Within r²SCAN, V2Mo2Cr [#63] is found to have a Bader partial charge averaged over V sites of 0.59 e, a Bader partial charge averaged over Mo sites of -0.55 e and a Bader partial charge averaged over Cr sites of -0.10 e.
Within r2SCAN+rVV10, CsCmSiS4 [#62] is found to have a Bader partial charge averaged over Cs sites of 0.84 e, a mean net Bader charge per curium atom of 1.90 e, a Bader partial charge averaged over Si sites of 2.71 e and a Bader partial charge averaged over S sites of -1.36 e.
La4Ti5O2S12 [#38] was studied in r²SCAN, where its Bader partial charge averaged over La sites equals 1.98 e, its Bader partial charge averaged over Ti sites equals 1.77 e, its Bader partial charge averaged over O sites equals -1.31 e and its Bader partial charge averaged over S sites equals -1.18 e.
Within r²SCAN, Ca2AgF6 [#136] is found to have a Bader partial charge averaged over Ag sites of 1.30 e, a Bader partial charge averaged over Ca sites of 1.69 e and a Bader partial charge averaged over F sites of -0.78 e.
Within r2SCAN+rVV10, Ba2PdBi2 [#12] is found to have a Bader partial charge averaged over Ba sites of 1.21 e, a Bader partial charge averaged over Pd sites of -0.75 e and a Bader partial charge averaged over Bi sites of -0.83 e.
Ag6InGa5 [#12] was studied in r²SCAN, where its Bader partial charge averaged over Ag sites equals -0.16 e, its Bader partial charge averaged over In sites equals 0.31 e and its Bader partial charge averaged over Ga sites equals 0.13 e.
Y3Ni2Sn7 [#65] was studied in r²SCAN, where its Bader partial charge averaged over Y sites equals 1.60 e, its Bader partial charge averaged over Ni sites equals -0.64 e and its Bader partial charge averaged over Sn sites equals -0.50 e.
Within r²SCAN, Fe3CoRh12 [#123] is found to have a Bader partial charge averaged over Fe sites of 0.79 e, a Bader partial charge averaged over Co sites of 0.52 e and a Bader partial charge averaged over Rh sites of -0.24 e.
Within r²SCAN, Mg3PN [P21/m] is found to have a Bader partial charge averaged over Mg sites of 1.65 e, a Bader partial charge averaged over P sites of -2.48 e and a Bader partial charge averaged over N sites of -2.46 e.
Ca2Ge7O16 [P-4b2] was studied in r²SCAN, where its Bader partial charge averaged over Ca sites equals 1.65 e, its Bader partial charge averaged over Ge sites equals 2.53 e and its Bader partial charge averaged over O sites equals -1.31 e.
Within r2SCAN+rVV10, vanadium pentachloride [#2] is found to have a Bader partial charge averaged over V sites of 1.97 e and a Bader partial charge averaged over Cl sites of -0.39 e.
potassium dawsonite (KAl(CO3)(OH)2) was studied in r²SCAN, where its Bader partial charge averaged over K sites equals 0.89 e, its Bader partial charge averaged over Al sites equals 2.60 e, its Bader partial charge averaged over H sites equals 0.63 e, its Bader partial charge averaged over C sites equals 2.35 e and its Bader partial charge averaged over O sites equals -1.42 e.
Cs3KCl4 [Cmmm] was studied in r2SCAN+rVV10, where its Bader partial charge averaged over Cs sites equals 0.85 e, its Bader partial charge averaged over K sites equals 0.87 e and its Bader partial charge averaged over Cl sites equals -0.85 e.
Within r²SCAN, BaRh4B4 [#86] is found to have a Bader partial charge averaged over Ba sites of 1.27 e, a Bader partial charge averaged over Rh sites of -0.29 e and a Bader partial charge averaged over B sites of -0.03 e.
Nb6MoCo [#139] was studied in r²SCAN, where its Bader partial charge averaged over Nb sites equals 0.25 e, its Bader partial charge averaged over Mo sites equals -0.71 e and its Bader partial charge averaged over Co sites equals -0.80 e.
Mg2WIr5B2 [P4/mbm] was studied in r²SCAN, where its Bader partial charge averaged over Mg sites equals 1.67 e, its Bader partial charge averaged over W sites equals 1.01 e, its Bader partial charge averaged over Ir sites equals -0.92 e and its Bader partial charge averaged over B sites equals 0.12 e.
Within r2SCAN+rVV10, C16H16O14U [#2] is found to have a Bader partial charge averaged over U sites of 3.09 e, a Bader partial charge averaged over H sites of 0.44 e, a Bader partial charge averaged over C sites of 0.41 e and a Bader partial charge averaged over O sites of -1.19 e.
CsEuI2Cl [P4/mbm] was studied in r2SCAN+rVV10, where its Bader partial charge averaged over Cs sites equals 0.87 e, its Bader partial charge averaged over Eu sites equals 1.50 e, its Bader partial charge averaged over I sites equals -0.77 e and its Bader partial charge averaged over Cl sites equals -0.83 e.
Within r²SCAN, Sr2PdIn2 [#12] is found to have a Bader partial charge averaged over Sr sites of 1.33 e, a Bader partial charge averaged over Pd sites of -1.24 e and a Bader partial charge averaged over In sites of -0.71 e.
Within r2SCAN+rVV10, CaAl4Se7 [#31] is found to have a Bader partial charge averaged over Ca sites of 1.56 e, a Bader partial charge averaged over Al sites of 2.22 e and a Bader partial charge averaged over Se sites of -1.49 e.
Within r²SCAN, Ca2ZnSn3 [P63/mmc] is found to have a Bader partial charge averaged over Ca sites of 1.40 e, a Bader partial charge averaged over Zn sites of -0.24 e and a Bader partial charge averaged over Sn sites of -0.85 e.
Within r2SCAN+U+rVV10, FeIBr [#2] is found to have a Bader partial charge averaged over Fe sites of 1.12 e, a Bader partial charge averaged over I sites of -0.50 e and a Bader partial charge averaged over Br sites of -0.62 e.
ordered ZnSn0.5Ge0.5N2 [#31] was studied in r²SCAN, where its Bader partial charge averaged over Zn sites equals 1.12 e, its Bader partial charge averaged over Sn sites equals 2.04 e, its Bader partial charge averaged over Ge sites equals 2.06 e and its Bader partial charge averaged over N sites equals -1.59 e.
Ba2NiRuO6 [#194] was studied in r2SCAN+U, where its Bader partial charge averaged over Ba sites equals 1.61 e, its Bader partial charge averaged over Ni sites equals 1.43 e, its Bader partial charge averaged over Ru sites equals 2.04 e and its Bader partial charge averaged over O sites equals -1.11 e.